{"compound": "Sr2ZrPt7Ge3", "space_group": "I-4m2", "method": "r2SCAN meta-GGA", "shear modulus [GPa]": 49.9, "Young's modulus [GPa]": 133, "Poisson ratio": 0.33, "density [g/cm³]": 12.4, "hydrostatic bulk modulus [GPa]": 133, "universal anisotropy index": 0.14}
{"compound": "Sn2AuFr", "space_group": "Cmcm, No. 63", "method": "r2SCAN meta-GGA", "colour CIELAB (L*)": 73, "colour CIELAB (a*)": 2, "colour CIELAB (b*)": 0.00, "colour CIELAB (C*)": 2}
{"compound": "LiHF2", "space_group": "R-3m, No. 166", "method": "r2SCAN meta-GGA", "elastic constant (C11) [GPa]": 78.8, "elastic constant (C12) [GPa]": 22.9, "elastic constant (C13) [GPa]": 31.7, "elastic constant (C33) [GPa]": 227, "elastic constant (C44) [GPa]": 4.7, "elastic constant (C14) [GPa]": 0.3}
{"compound": "CaFrP", "space_group": "P4/nmm, No. 129", "method": "r²SCAN+rVV10", "hole mass (in the ab plane) [m_e]": 4.3, "hole mass (along c) [m_e]": 0.61}
{"compound": "CoTl5Cl8", "space_group": "I-4m2, No. 119", "method": "r²SCAN+U+rVV10", "band centre from the valence band top (filled shells, Cl 3p) [eV]": -2.17}
{"compound": "Pd2NiF9", "space_group": "P321, No. 150", "method": "r²SCAN+U", "magnetisation [T]": 0.075}
{"compound": "La2ScPt4Ga3", "space_group": "P-4m2", "method": "r2SCAN meta-GGA", "interband ε2 (3 eV)": 9.9, "interband ε2 (5 eV)": 8.5}
{"compound": "ScRuPtIn", "space_group": "F-43m", "method": "HSE06 hybrid DFT", "calculated band gap [eV]": 0.0}